Simulation summary

Compound  Symmetry  Case  Theory  Remark  Result
wurtzite InN  P63mc  P on N's site, neutral, 1e20 defects/cm³  PBEsol (partly with r²SCAN force constants) + T-matrix and Boltzmann transport  the same calculation in r2SCAN missed its lab check; the host's gap nearly or wholly closes in this functional  average phonon-defect scattering rate at 0.5 THz 0.013 ns⁻¹; average phonon-defect scattering rate at 1 THz 0.33 ns⁻¹; average phonon-defect scattering rate at 1.5 THz 4.0 ns⁻¹; average phonon-defect scattering rate at 2 THz 56 ns⁻¹; average phonon-defect scattering rate at 3 THz 45 ns⁻¹; average phonon-defect scattering rate at 4 THz 33 ns⁻¹
amorphous Al2O3 with 7.2 OH per nm²  -  reaction O-H* + SiMe2Cl2 → O-SiMe2Cl* + HCl (SiMe2Cl2 = dichlorodimethylsilane), 1.11 nm² cell  rev-vdW-DF2//r²SCAN+rVV10  r2SCAN+rVV10 missed its lab check on barriers; one patch of a glass that a learned potential made; the slab has a lower form  activation barrier from the adsorbed state 0.03 eV; energy of the transition state with respect to the separated reactants -0.77 eV
bare Ta(110)  -  MoCl5 adsorbed, 1.23 nm² cell  r²SCAN+rVV10  a lower, reacted state exists  closest Cl···Ta contact, Cl of the molecule to Ta of the surface 2.59 Å; percentage elongation of the most stretched Mo-Cl bond of the adsorbate 16 %; sum of the Bader net atomic charges over the adsorbed molecule -2.70 e
fluorinated rutile TiO2(110) with terminal and bridging F coverages of 5.2 and 5.2 nm⁻²  -  -  HSE06 ΔSCF on r²SCAN+rVV10 geometries  its lab check passed, but had no case like this; one of several forms of this termination; the surface is metastable, as it has a lower form  bulk-like O 1s binding energy at about 5 Å depth (vacuum-level reference, calibrated using one measured line) 537.23 eV
single Ta_Ir defect on a site 0.7 Å under the stepped (211) surface of Ir  -  -  r²SCAN+rVV10 on rescaled rev-vdW-DF2 geometries  the same calculation in rev-vdW-DF2 missed its lab check on pure metals  substitution energy of Ta for Ir relative to bulk Ta and bulk Ir -2.33 eV; segregation energy relative to the equivalent site 4.6 Å below the surface (negative if this site is favored) -0.20 eV
aqueous half-reaction [MoO2F2(OH)]⁻ + H2O + e⁻ ⇌ [MoOF2(OH)3]²⁻  -  -  LC-ωPBE-D3(BJ)/SMD//B3LYP-D4 with no outer waters and a literature proton hydration energy  the same calculation in ωB97M-V/SMD missed its lab check; the method's mean absolute error on like measurements is 0.44 V  standard electrode potential vs SHE -0.60 V
β-Si3N4(0001) with 6.0 NH2 and 6.0 NH per nm²  -  band of the rock of NH2 bonded to Si (the highest in wavenumber of 3 such; one mode per cell) at the reacting site after the step N-H* + Hf(NEtMe)4 → N-Hf(NEtMe)3* + HNEtMe, 1.5 nm² cell  PBEsol  not checked against measurements; the product may have lower forms; rough, from few k-points  in-plane infrared intensity Ix + Iy per cell 180 km/mol
gaseous Fe(iPr-fmd)3  -  iPr-fmd: N,N'-diisopropylformamidinato  ωB97M-V//PBE0-D3(BJ)  a ground state's spin is unsure  energy of the doublet relative to the sextet 23.6 kJ/mol; energy of the quartet relative to the sextet 53.1 kJ/mol
bare Mo(110) surface versus an amorphous Si3N4 surface with 4.3 NH2 per nm² and 4.3 NH per nm²  -  initial uptake of MoCl5 after the inhibitor aniline (100 Pa; a full layer wherever it stays), under 10 Pa of precursor  transition-state theory on r²SCAN+rVV10 (no better than guessing on published processes)  this method missed its lab check on sticking probabilities; first steps on ideal surfaces, not a film's selectivity; one patch of a glass that a learned potential made; the slab has a lower form; this approach missed its lab check on selectivity; uptake on Si3N4 may be too high  log10 of the uptake selectivity for Mo(110) over Si3N4 (ratio of rates) at 250 °C 0.0
cubic Sc2O3  Ia-3  F on O's site, in its lowest form at each charge  HSE06  the supercell may bias an open shell's anisotropy; not checked against measurements  P_min (q = 0), lowest principal value of the elastic dipole tensor Pij (P > 0 for expansion) 3.3 eV; intermediate eigenvalue of the elastic dipole tensor in charge state 0 (positive for lattice expansion) 4.6 eV; maximum eigenvalue of the elastic dipole tensor Pij for q = 0 (positive = expansive) 5.2 eV
low-density amorphous InGaZnO4 (4.75 g/cm³)  -  Ga atom (bonded to 4 O; 3.72 Å from the defect) at an O vacancy holding one H (charge -1; as H on metal; the missing O was bonded to 1 In, 1 Ga and 1 Zn; nearest metals In at 2.0 Å, Zn at 2.0 Å, Ga at 2.0 Å, Ga at 3.0 Å and Zn at 3.7 Å)  HSE06 on r²SCAN geometries  such values missed their lab check; a learned potential made the glass; it may ionize in a larger cell; metals trap two of the electrons, and in HSE06 such forms are almost never as stable as charge +1  ⁷¹Ga quadrupole coupling C_Q (eQV_zz/h) -14.3 MHz
thermal ABC-type ALD of RhAl (A = RhF6, B = Al(CH3)3, C = H2) on Al/Rh-terminated RhAl(110)  -  doses: 10 Pa for 2 s then 100 Pa for 10 s then 100 Pa for 10 s, with 5 s purges  a mean-field microkinetic model on RPBE//rev-vdW-DF2 (worse than guessing on published processes)  this model missed its lab check; saturation is unsure, as dense layers rebuild the surface; self-limited growth, off the film's composition; not yet steady  net Al growth per cycle at 100 °C 0.00 atoms/nm²; net Rh growth per cycle at 100 °C 0.36 atoms/nm²
initially bare wurtzite ZnO(10-10) after substituting 2 F for each of 8.9 O per nm²  -  removal of one surface atom as ZnF2(g), surface area of 1.34 nm² per cell  RPBE//r²SCAN+rVV10  not checked against measurements; an upper bound  E_removal (easiest site found, any ligands from the surface) 2.16 eV
otherwise H-passivated 4H-SiC(000-1) surface with bilayer-high steps  -  reaction SiHCl3(g) → SiHCl2* + Cl* (dissociative adsorption) at two neighbouring atoms of a step's edge (bare Si and bare Si), A = 2.62 nm² per surface cell  r²SCAN+rVV10  this method missed its lab check on barriers; a lower path may exist; a spin crossing wasn't calculated; a structure isn't fully relaxed; its electronic state is in doubt  ETS − E(separated reactants) -0.07 eV
reaction Nb(CH3O)* + H* → Nb* + CH3OH* on Si-terminated NbSi2(10-12)  -  -  harmonic transition-state theory on rev-vdW-DF2  this method missed its lab check on barriers; the surface itself rearranges; a much lower path may exist  log₁₀(k_−1/s⁻¹), reverse step, per site with θ = 1 for each reacting adsorbate, T = 300 °C 9.1
molybdenum (Mo)  Im-3m  substitutional V on the Mo site at the 1/2⟨111⟩ 71° mixed dislocation, 1/2⟨111⟩(110) slip system, dislocation line along ⟨111⟩, one defect every 8.1 Å along the dislocation  PBEsol  -  bulk value of the shortest V bond length 2.69 Å; q_Löwdin(V), bulk 0.31 e
magnesia (MgO)  Fm-3m  Se_O, neutral, defect concentration 1 × 10²⁰ cm⁻³  PBEsol (partly with r²SCAN force constants) + T-matrix and Boltzmann transport  the same calculation in r2SCAN missed its lab check  mean phonon-defect scattering rate at 2 THz (mass perturbation only) 0.81 ns⁻¹; mean phonon-defect scattering rate at 3 THz (mass perturbation only) 6.1 ns⁻¹; mean phonon-defect scattering rate at 4 THz (mass perturbation only) 39 ns⁻¹; mean phonon-defect scattering rate at 6 THz (mass perturbation only) 150 ns⁻¹; mean phonon-defect scattering rate at 8 THz (mass perturbation only) 25 ns⁻¹; mean phonon-defect scattering rate at 12 THz (mass perturbation only) 20 ns⁻¹
gas-phase reaction SiBr(OMe)3 → SiBr(OMe)2 + OMe  -  -  a collision-limit estimate on ωB97M-V//PBE0-D3(BJ)  not checked against measurements  maximum possible log10 k∞ at 200 °C, k∞ in s⁻¹ -36.0; maximum possible log10 k∞ at 300 °C, k∞ in s⁻¹ -26.3; maximum possible log10 k∞ at 400 °C, k∞ in s⁻¹ -19.5
elementary step CHCCHCHC(ad) → CHCCH(ad) + CHC(ad) on ε-TaN(10-11) terminated by N atoms  -  -  harmonic transition-state theory on r²SCAN+rVV10//rev-vdW-DF2  the same calculation in rev-vdW-DF2 missed its lab check on barriers; the barrier may be far too high, as the path may not begin at the reactant's lowest pose  log₁₀ of the forward rate constant kf (s⁻¹) at 200 °C -1.2; log₁₀ of the forward rate constant kf (s⁻¹) at 300 °C 1.2; log₁₀ of the forward rate constant kf (s⁻¹) at 400 °C 3.0; log₁₀(k_−1/s⁻¹), reverse step, per site with θ = 1 for each reacting adsorbate, T = 300 °C -2.1
formation of ScBr2* and CH3CH(CH2)CH3* from Sc(CH3CH(CH2)CH3)Br2* on Al3Sc(111) terminated by both Al and Sc atoms  -  -  rev-vdW-DF2  -  Sc–C distance in the transition state, breaking bond 2.91 Å; transition-state imaginary-mode wavenumber with immobile slab atoms, sign dropped 59 cm-1; total net Bader charge of the adsorbed species in the TS geometry -0.67 e; ZPE correction to Ea,fwd -0.01 eV
(101) surface of α-cristobalite SiO2 with a single-silanol density of 4.9 nm⁻²  -  C atom (in C8H24N4Ta; bonded to 3 H and N; one of 8 alike) of the adsorbed product of the step O-H* + Ta(NMe2)5 → O-Ta(NMe2)4* + HNMe2, coverage = 0.61/nm2  HSE06 ΔSCF on r²SCAN+rVV10 geometries  not checked against measurements; the product may have lower forms  core-level C 1s binding-energy shift (relative to C bonded to 3 H and N in gaseous Ta(NMe2)5) 0.46 eV
a-HfO2 with a surface OH coverage of 6.7 per nm²  -  reaction MoO2Cl2 → MoO2Cl* + Cl* at a full inhibitor layer of butanethiol (bound by BuSH + OH* → C4H9S* + H2O; 3.3 per nm²), surface cell area 1.19 nm², p = 10 Pa  transition-state theory on HSE06-D3(BJ)//r²SCAN+rVV10  not checked against measurements; from a constrained structure, not a true saddle; one patch of a glass that a learned potential made; the product can fall back, so it assumes a further step that takes 1 s; with estimated vibrations  lg(r_net / s⁻¹) per site, competing pathways excluded, T = 250 °C -5.8; lg(r_net / s⁻¹) per site, competing pathways excluded, T = 400 °C -7.6; lg(r_net / s⁻¹) per site, competing pathways excluded, T = 550 °C -8.7
orthorhombic yttrium trifluoride  -  Ag_Y  HSE06  this charge state isn't settled  minimum Ag–F interatomic distance in charge state 0 2.03 Å; distance of the Ag atom from the lattice site, charge 0 0.41 Å; minimum Ag–F interatomic distance in charge state -1 2.13 Å; distance of the Ag atom from the lattice site, charge -1 0.47 Å; minimum Ag–F interatomic distance in charge state -2 2.42 Å; distance of the Ag atom from the lattice site, charge -2 0.09 Å
neutral Cs atom interacting with a neutral Hf atom in vacuum  -  lowest state found, E(AB) − E(A) − E(B)  scalar-relativistic Hartree-Fock  not checked against measurements; lacks spin-orbit coupling, which matters here  E_int at R = 1.2 Å 146.8 eV; E_int at R = 1.3 Å 101.4 eV; E_int at R = 1.4 Å 70.74 eV; E_int at R = 1.5 Å 50.10 eV; E_int at R = 1.6 Å 35.88 eV; E_int at R = 1.8 Å 18.71 eV
TiN  Fm-3m  (111) surface, 17.1 Å slab, with a stepped cut in a cell of 5.98 × 5.98 Å at 60°, on one of the slab's two faces, for the outermost N atom  r²SCAN  r2SCAN probably overstates the clean faces' magnetism  partial charge from Bader analysis -1.49 e; closest N-Ti contact 1.938 Å
rutile stannic oxide  P42/mnm  Cu_Sn  DD-RSH-CAM  less sure for a partly filled d or f shell; the host's gap may be too wide; this method missed its lab check  (0/+) level relative to the valence band maximum 1.55 eV; (0/+) level's depth below the conduction band minimum 2.60 eV; (-/0) level relative to the valence band maximum 2.01 eV; (-/0) level's depth below the conduction band minimum 2.13 eV; (2-/-) level relative to the valence band maximum 2.82 eV; (2-/-) level's depth below the conduction band minimum 1.32 eV
PtAl2  Fm-3m  N migration by the interstitial mechanism  r²SCAN  not checked against measurements; a lower, broken-up form of the interstitial isn't counted  Em (3D diffusion, without ZPE) 0.53 eV; 3D migration energy barrier Em with zero-point correction 0.51 eV
boron nitride (BN)  F-43m  Ti_i, most stable configuration on the diffusion path  r²SCAN  a rival form or path lies close; not checked against measurements  P_min (q = +2, EF at VBM), lowest principal value of the elastic dipole tensor Pij (P > 0 for expansion) 42.9 eV; intermediate principal double-force moment of the defect (elastic dipole, positive = expansive), charge +2, Fermi level at the top of the valence band 49.4 eV; maximum principal elastic dipole, charge +2, EF − E_VBM = 0 (positive for expansion) 51.2 eV
the aqueous reaction Si(OH)2(OSiH3)(C(CH3)3) + HF → SiF(OH)2(C(CH3)3) + SiH3(OH)  -  undissociated molecules at 1 mol/L in pure water, no explicit solvent  LC-ωPBE-D3(BJ)/SMD//B3LYP-D4  checked against only a few measurements; the continuum hydrates HF too weakly  ΔG at 25 °C -30.1 kJ mol⁻¹
dimolybdenum nitride (Mo2N)  I41/amd  randomly distributed Al_Mo substitutional defects, 18% of Mo sites, equivalent to 12.0 per 100 total lattice sites  PBEsol  the perfect host distorts too; even the perfect host changes shape in PBEsol, so it may not keep this structure  typical Al–Al NN distance 2.86 Å; typical separation of Al from its nearest N neighbour 1.98 Å; typical separation of Al from its nearest Mo neighbour 2.72 Å; typical N–N NN distance 2.77 Å; typical separation of N from its nearest Mo neighbour 2.08 Å; typical Mo–Mo NN distance 2.71 Å
monoclinic (P21/c) ZrO2 with Gd on 12.5% of the cation sites, Si on 6.25% of the cation sites and compensating vacancies on 3.12% of the O sites  -  stress-free, one quasi-random Zr26Gd4Si2O62 cell  r²SCAN+rVV10  -  mass density 5.881 g/cm3; effective frequency of the polar lattice vibrations 331 cm-1
gas-phase abstraction Ru(C6H6)(chd) + H → Ru(cyclo[CH2CHCHCHCHCH])(C6H6) + H2  -  chd: 1,3-cyclohexadiene  transition-state theory with Eckart tunneling on PW6B95-D3(BJ)//ωB97X-D3(BJ)  not checked against measurements  log₁₀ of the rate coefficient in cm³ molecule⁻¹ s⁻¹ at 100 °C in the high-pressure limit -12.0; log₁₀ of the rate coefficient in cm³ molecule⁻¹ s⁻¹ at 200 °C in the high-pressure limit -11.8; log₁₀ of the rate coefficient in cm³ molecule⁻¹ s⁻¹ at 300 °C in the high-pressure limit -11.7; log₁₀ of the rate coefficient in cm³ molecule⁻¹ s⁻¹ at 400 °C in the high-pressure limit -11.5